Calculated properties

r2SCAN gives TiZnF6 (space group R-3) a temperature derivative of the valence band maximum energy at room temperature without thermal expansion of 0.81 meV/K, a zero-point shift ΔE_VBM without lattice expansion of 535 meV and an electron–phonon renormalisation of the valence band maximum at room temperature with fixed lattice parameters of 655 meV.
r2SCAN predicts that 2H-WS2 has a temperature derivative of the valence band maximum energy at room temperature without thermal expansion of -0.01 meV/K, a zero-point shift ΔE_VBM without lattice expansion of 0.00 meV and an electron–phonon renormalisation of the valence band maximum at room temperature with fixed lattice parameters of -2 meV.
r2SCAN gives HgP2 (space group Pna21) a temperature derivative of the valence band maximum energy at room temperature without thermal expansion of 0.18 meV/K, a zero-point shift ΔE_VBM without lattice expansion of 30 meV and an electron–phonon renormalisation of the valence band maximum at room temperature with fixed lattice parameters of 68 meV.
r2SCAN gives Sc2TeSe2 (space group Immm) a fixed-lattice dE_CBM/dT at room temperature of -0.09 meV/K, a ZPR_c at fixed lattice constants of -38 meV and a phonon-induced CBM shift at room temperature in a fixed cell of -50 meV.
r2SCAN predicts that RuBi4I2 (space group I4/m) has a fixed-lattice dE_CBM/dT at room temperature of -0.15 meV/K, a ZPR_c at fixed lattice constants of -21 meV and a phonon-induced CBM shift at room temperature in a fixed cell of -57 meV.
r2SCAN gives MoMg3O6 (space group R3) a temperature derivative of the valence band maximum energy at room temperature without thermal expansion of 0.57 meV/K, a zero-point shift ΔE_VBM without lattice expansion of 367 meV and an electron–phonon renormalisation of the valence band maximum at room temperature with fixed lattice parameters of 451 meV.
r2SCAN predicts that InCu2BS4 (space group I-4) has a fixed-lattice dE_CBM/dT at room temperature of -0.22 meV/K, a ZPR_c at fixed lattice constants of -49 meV and a phonon-induced CBM shift at room temperature in a fixed cell of -91 meV.
r2SCAN gives Ti3PbO7 (space group P2_1/m) a temperature derivative of the valence band maximum energy at room temperature without thermal expansion of 0.32 meV/K, a zero-point shift ΔE_VBM without lattice expansion of 245 meV and an electron–phonon renormalisation of the valence band maximum at room temperature with fixed lattice parameters of 297 meV.
r2SCAN predicts that Al3GaN4 (space group Cm) has a fixed-lattice dE_CBM/dT at room temperature of -0.20 meV/K, a ZPR_c at fixed lattice constants of -149 meV and a phonon-induced CBM shift at room temperature in a fixed cell of -180 meV.
r2SCAN gives zircon (ZrSiO4) a fixed-lattice dE_CBM/dT at room temperature of -0.25 meV/K, a ZPR_c at fixed lattice constants of -335 meV and a phonon-induced CBM shift at room temperature in a fixed cell of -367 meV.
r2SCAN gives CdTe a fixed-lattice dE_CBM/dT at room temperature of -0.14 meV/K, a ZPR_c at fixed lattice constants of -13 meV and a phonon-induced CBM shift at room temperature in a fixed cell of -51 meV.
r2SCAN gives Nb2Mg3O8 (space group C2/m) a temperature derivative of the valence band maximum energy at room temperature without thermal expansion of 0.28 meV/K, a zero-point shift ΔE_VBM without lattice expansion of 331 meV and an electron–phonon renormalisation of the valence band maximum at room temperature with fixed lattice parameters of 372 meV.
r2SCAN gives In3AlSb4 (space group P-43m) a temperature derivative of the valence band maximum energy at room temperature without thermal expansion of 0.14 meV/K, a zero-point shift ΔE_VBM without lattice expansion of 14 meV and an electron–phonon renormalisation of the valence band maximum at room temperature with fixed lattice parameters of 47 meV.
r2SCAN gives MoW3Se8 (space group P-6m2) a temperature derivative of the valence band maximum energy at room temperature without thermal expansion of 0.01 meV/K, a zero-point shift ΔE_VBM without lattice expansion of 3 meV and an electron–phonon renormalisation of the valence band maximum at room temperature with fixed lattice parameters of 4 meV.
r2SCAN predicts that Cd7HgTe8 (space group F-43m) has a fixed-lattice dE_CBM/dT at room temperature of -0.05 meV/K, a ZPR_c at fixed lattice constants of -13 meV and a phonon-induced CBM shift at room temperature in a fixed cell of -25 meV.
r2SCAN gives orthorhombic ZnCu2SiSe4 a temperature derivative of the valence band maximum energy at room temperature without thermal expansion of -0.02 meV/K, a zero-point shift ΔE_VBM without lattice expansion of 15 meV and an electron–phonon renormalisation of the valence band maximum at room temperature with fixed lattice parameters of 6 meV.
r2SCAN gives Bi2Al4O9 (space group Pbam) a fixed-lattice dE_CBM/dT at room temperature of -0.27 meV/K, a ZPR_c at fixed lattice constants of -168 meV and a phonon-induced CBM shift at room temperature in a fixed cell of -212 meV.
r2SCAN gives CdZn7Se8 (space group F-43m) a fixed-lattice dE_CBM/dT at room temperature of -0.14 meV/K, a ZPR_c at fixed lattice constants of -25 meV and a phonon-induced CBM shift at room temperature in a fixed cell of -57 meV.
r2SCAN gives Zn2MgN2 (space group P-3m1) a fixed-lattice dE_CBM/dT at room temperature of -0.11 meV/K, a ZPR_c at fixed lattice constants of -58 meV and a phonon-induced CBM shift at room temperature in a fixed cell of -73 meV.
r2SCAN gives Zn3CdSe4 (space group Amm2) a temperature derivative of the valence band maximum energy at room temperature without thermal expansion of 0.15 meV/K, a zero-point shift ΔE_VBM without lattice expansion of 33 meV and an electron–phonon renormalisation of the valence band maximum at room temperature with fixed lattice parameters of 65 meV.
r2SCAN gives Zn2SeS (space group P-4m2) a temperature derivative of the valence band maximum energy at room temperature without thermal expansion of 0.17 meV/K, a zero-point shift ΔE_VBM without lattice expansion of 42 meV and an electron–phonon renormalisation of the valence band maximum at room temperature with fixed lattice parameters of 74 meV.
r2SCAN predicts that TiSr6O8 (space group Fm-3m) has a temperature derivative of the valence band maximum energy at room temperature without thermal expansion of 0.53 meV/K, a zero-point shift ΔE_VBM without lattice expansion of 312 meV and an electron–phonon renormalisation of the valence band maximum at room temperature with fixed lattice parameters of 390 meV.
r2SCAN gives pyrochlore Sc2Si2O7 (space group Fd-3m) a temperature derivative of the valence band maximum energy at room temperature without thermal expansion of 0.18 meV/K, a zero-point shift ΔE_VBM without lattice expansion of 335 meV and an electron–phonon renormalisation of the valence band maximum at room temperature with fixed lattice parameters of 342 meV.
r2SCAN gives rhombohedral AlF3 a fixed-lattice dE_CBM/dT at room temperature of -0.43 meV/K, a ZPR_c at fixed lattice constants of -311 meV and a phonon-induced CBM shift at room temperature in a fixed cell of -376 meV.
r2SCAN predicts that ScSr2SbO6 (space group P2_1/c) has a temperature derivative of the valence band maximum energy at room temperature without thermal expansion of 0.37 meV/K, a zero-point shift ΔE_VBM without lattice expansion of 312 meV and an electron–phonon renormalisation of the valence band maximum at room temperature with fixed lattice parameters of 368 meV.
r2SCAN predicts that HfMgO3 (space group R3c) has a fixed-lattice dE_CBM/dT at room temperature of -0.49 meV/K, a ZPR_c at fixed lattice constants of -293 meV and a phonon-induced CBM shift at room temperature in a fixed cell of -371 meV.
r2SCAN gives antifluorite Li2O a temperature derivative of the valence band maximum energy at room temperature without thermal expansion of 0.18 meV/K, a zero-point shift ΔE_VBM without lattice expansion of 357 meV and an electron–phonon renormalisation of the valence band maximum at room temperature with fixed lattice parameters of 375 meV.
r2SCAN predicts that Ba3SiO5 (space group I4/mcm) has a fixed-lattice dE_CBM/dT at room temperature of -0.36 meV/K, a ZPR_c at fixed lattice constants of -234 meV and a phonon-induced CBM shift at room temperature in a fixed cell of -296 meV.
r2SCAN gives CaAl2As2O7 (space group R32) a temperature derivative of the valence band maximum energy at room temperature without thermal expansion of 0.61 meV/K, a zero-point shift ΔE_VBM without lattice expansion of 452 meV and an electron–phonon renormalisation of the valence band maximum at room temperature with fixed lattice parameters of 578 meV.
r2SCAN predicts that Sc2O2BrCl (space group Pmm2) has a fixed-lattice dE_CBM/dT at room temperature of -0.30 meV/K, a ZPR_c at fixed lattice constants of -250 meV and a phonon-induced CBM shift at room temperature in a fixed cell of -293 meV.
r2SCAN gives anhydrite II (CaSO4) a temperature derivative of the valence band maximum energy at room temperature without thermal expansion of 0.63 meV/K, a zero-point shift ΔE_VBM without lattice expansion of 428 meV and an electron–phonon renormalisation of the valence band maximum at room temperature with fixed lattice parameters of 534 meV.